DFT results

| Compound | System | Theory | Remark | Result |
|---|---|---|---|---|
| COS adsorbed on TiN(111), with a full layer of NH in the places of the next N | coverage 1.08 per nm², intact | rev-vdW-DF2 | not checked against measurements; an idealized termination; at best metastable, as a reacted form is lower in r2SCAN+rVV10 | adsorbate binding energy E_b (more negative = stronger binding) -0.21 eV |
| Co(CO)₃(NO) on the bare p(2×2)-reconstructed Si(100) surface with buckled dimers | coverage 0.85 per nm², intact | rev-vdW-DF2//r²SCAN+rVV10 | the same calculation in r2SCAN+rVV10 missed its lab check | adsorbate binding energy E_b (more negative = stronger binding) -2.19 eV |
| C₂H₆ on Ni-terminated δ-Ni₂Si(100), axes b < a < c | - | r²SCAN+rVV10//rev-vdW-DF2 | the same calculation in rev-vdW-DF2 missed its lab check | adsorption energy ΔE_ads (exothermic negative) -0.48 eV; formation energy with CH₄(g) and H₂(g) as reference states 0.32 eV |
| IrF₆(ads) on Si-precovered Ir(111) with an Si areal density of 7.8 × 10^14 cm⁻² | 1.03 nm² cell | optB88-vdW//rev-vdW-DF2 | the same calculation in rev-vdW-DF2 missed its lab check on clean surfaces; the surface itself rearranges; an adsorbed state may be short-lived; it may split as it lands | adsorption energy ΔE_ads (exothermic negative) -4.72 eV |
| BHCl2 adsorbed on W(110) | - | r²SCAN+rVV10//rev-vdW-DF2 | the same calculation in rev-vdW-DF2 missed its lab check | adsorption energy ΔE_ads (exothermic negative) -2.79 eV; reaction energy to form it from the gases HCl, BH₃ and H₂ -4.56 eV |
| AlMe2Cl adsorbed on amorphous HfO2 with 6.7 OH per nm² | coverage 0.84 per nm², intact | rev-vdW-DF2//r²SCAN+rVV10 | not checked against measurements; one small patch, and a learned potential made the glass; counts from the monomer, though the vapour can be largely dimers | adsorbate binding energy E_b (more negative = stronger binding) -1.88 eV |
| pyridine adsorbed on the clean Ni(111) surface | coverage 1.20 per nm², intact | rev-vdW-DF2 | the same calculation in r2SCAN+rVV10 missed its lab check | adsorbate binding energy E_b (more negative = stronger binding) -1.81 eV |
| GaEt3 adsorbed on bare Rh(111) | coverage 1.01 per nm², intact | rev-vdW-DF2 | the same calculation in r2SCAN+rVV10 missed its lab check; at best metastable, as a reacted form is lower in r2SCAN+rVV10 | adsorbate binding energy E_b (more negative = stronger binding) -0.78 eV |
| HF on the bare GaAs(110) surface | coverage 0.74 per nm², intact | HSE06-D3//r²SCAN+rVV10 | the same calculation in r2SCAN+rVV10 missed its lab check | adsorbate binding energy E_b (more negative = stronger binding) -0.49 eV |
| H2 adsorbed on Si-terminated tetragonal MoSi2(112) | - | r²SCAN+rVV10//rev-vdW-DF2 | the same calculation in rev-vdW-DF2 missed its lab check | adsorption energy ΔE_ads (exothermic negative) -0.06 eV |
| AlEt3 adsorbed on bare Cu(111) | coverage 1.14 per nm², intact | rev-vdW-DF2 | the same calculation in r2SCAN+rVV10 missed its lab check; counts from the monomer, though the vapour can be largely dimers | adsorbate binding energy E_b (more negative = stronger binding) -1.07 eV |
| OCH3 adsorbed on α-cristobalite SiO2(101) with 4.9 single silanols per nm² | coverage 0.61 per nm², intact | rev-vdW-DF2//r²SCAN+rVV10 | the same calculation in r2SCAN+rVV10 missed its lab check | adsorbate binding energy E_b (more negative = stronger binding) -0.57 eV |
| PtF₃ adsorbed on Si-terminated PtSi(011) (axes b < a < c) | - | rev-vdW-DF2 | this method missed its lab check; some starts fell apart, so it may be short-lived | adsorption energy ΔE_ads (exothermic negative) -5.25 eV; formation energy with Pt(s), HF(g) and H₂(g) as reference states 0.50 eV |
| HCl* on Mo(321) | - | RPBE//rev-vdW-DF2 | the same calculation in rev-vdW-DF2 missed its lab check; some starts fell apart, so it may be short-lived | adsorption energy ΔE_ads (exothermic negative) 0.03 eV |
| H₂S on non-crystalline Si₃N₄ with surface densities of 4.3 NH₂ and 4.3 NH per nm² | coverage 0.86 per nm², intact | r²SCAN+rVV10 | not checked against measurements; one small patch, and a learned potential made the glass; the surface is metastable, as it has a lower form | adsorbate binding energy E_b (more negative = stronger binding) -0.53 eV |
| H₂O on the bare NiO(100) surface | coverage 0.73 per nm², intact | RPBE-D3//r²SCAN+rVV10 | not checked against measurements; no Hubbard U | adsorbate binding energy E_b (more negative = stronger binding) -0.54 eV |
| HCN(ads) on Si-terminated WSi₂(112), tetragonal phase | - | optB88-vdW//rev-vdW-DF2 | the same calculation in rev-vdW-DF2 missed its lab check; the surface itself rearranges | adsorption energy ΔE_ads (exothermic negative) -1.53 eV; reaction energy to form it from the gases CH₄, NH₃ and H₂ 1.57 eV |
| RuCp2 adsorbed on fluorinated β-Ga2O3(010), with 2.9 terminal F and 8.7 bridging F per nm² | coverage 0.73 per nm², intact | HSE06-D3//r²SCAN+rVV10 | not checked against measurements; the surface is metastable, as it has a lower form; a bond of the surface opens | adsorbate binding energy E_b (more negative = stronger binding) -1.45 eV |
| ZrCp(NMe2)3 adsorbed on fluorinated α-Al2O3(0001), with 15.3 bridging F per nm² | coverage 0.73 per nm², intact | r²SCAN+rVV10 | not checked against measurements | adsorbate binding energy E_b (more negative = stronger binding) -0.60 eV |
| ZnEt2 adsorbed on bare rutile SnO2(110) | coverage 0.78 per nm², intact | r²SCAN+rVV10 | not checked against measurements; the gap nearly closes, so it's sensitive to the cell and method; depends on the slab's thickness; at best metastable, as a reacted form is lower in r2SCAN+rVV10 | adsorbate binding energy E_b (more negative = stronger binding) -1.42 eV |
| SiCl4 adsorbed on fluorinated anatase TiO2(101), with 5.2 terminal F and 5.2 bridging F per nm² | coverage 0.86 per nm², intact | rev-vdW-DF2//r²SCAN+rVV10 | not checked against measurements | adsorbate binding energy E_b (more negative = stronger binding) -0.27 eV |
| Ta(NMe2)5 adsorbed on bare RuAl(110) | coverage 1.00 per nm², intact | vdW-DF2 | the same calculation in r2SCAN+rVV10 missed its lab check; at best metastable, as a reacted form is lower in r2SCAN+rVV10 | adsorbate binding energy E_b (more negative = stronger binding) -1.07 eV |
| acetone adsorbed on bare α-MoO3(010) | coverage 0.77 per nm², intact | RPBE-D3//r²SCAN+rVV10 | - | adsorbate binding energy E_b (more negative = stronger binding) -0.36 eV |
| dimethylaluminum chloride, Me2AlCl, on Ge(111) with a single H atop each top-layer Ge | coverage 0.80 per nm², intact | rev-vdW-DF2//r²SCAN+rVV10 | not checked against measurements; counts from the monomer, though the vapour can be largely dimers | adsorbate binding energy E_b (more negative = stronger binding) -0.49 eV |
| RhCl(CO)₂ adsorbed on RhSi(011) (MnP type, b < a < c setting) with Si termination | - | rev-vdW-DF2 | this method missed its lab check | adsorption energy ΔE_ads (exothermic negative) -3.52 eV; formation energy relative to Rh(s), CH₄(g), H₂O(g), HCl(g) and H₂(g) 1.51 eV |
| TiCl4 adsorbed on hydroxylated monoclinic ZrO2(001), with 7.5 bridging OH per nm² | coverage 0.93 per nm², intact | rev-vdW-DF2//r²SCAN+rVV10 | not checked against measurements; at best metastable, as a reacted form is lower in r2SCAN+rVV10 | adsorbate binding energy E_b (more negative = stronger binding) -1.74 eV |
| SiMe3(NHSiMe3) adsorbed on bare β-Mo2N(001) | coverage 0.69 per nm², intact | rev-vdW-DF2 | the same calculation in r2SCAN+rVV10 missed its lab check; the surface is metastable, as it has a lower form; at best metastable, as a reacted form is lower in r2SCAN+rVV10 | adsorbate binding energy E_b (more negative = stronger binding) -1.07 eV |
| PF3 adsorbed on Al/Rh-terminated RhAl(110) | - | r²SCAN+rVV10//rev-vdW-DF2 | the same calculation in rev-vdW-DF2 missed its lab check | adsorption energy ΔE_ads (exothermic negative) -2.14 eV; reaction energy to form it from the gases HF, PH₃ and H₂ -3.54 eV |
| AlCl₃/H:4H-SiC(0001), with each top-layer Si bonded to a single H | coverage 1.02 per nm², intact | ωB97M-V//r²SCAN+rVV10 | not checked against measurements; counts from the monomer, though the vapour can be largely dimers | adsorbate binding energy E_b (more negative = stronger binding) -0.50 eV |
| H₂ adsorption on clean P6_3mc ZnO(101̄0) | coverage 0.75 per nm², intact | ωB97M-V//r²SCAN+rVV10 | - | adsorbate binding energy E_b (more negative = stronger binding) -0.20 eV |
| SiH2(NEt2)2 adsorbed on bare Si0.5Ge0.5(100), with buckled dimers (p(2×2)) | coverage 0.41 per nm², intact | ωB97M-V//r²SCAN+rVV10 | the same calculation in r2SCAN+rVV10 missed its lab check; one random arrangement of the alloy | adsorbate binding energy E_b (more negative = stronger binding) -2.09 eV |
| c-[C(CH₂CH₃)CH₂CH₂CH₂CH] adsorbed on CoSi₂(111) with Si termination | - | optB88-vdW//rev-vdW-DF2 | the same calculation in rev-vdW-DF2 missed its lab check | adsorption energy ΔE_ads (exothermic negative) -0.83 eV; formation energy with CH₄(g) and H₂(g) as reference states 5.05 eV |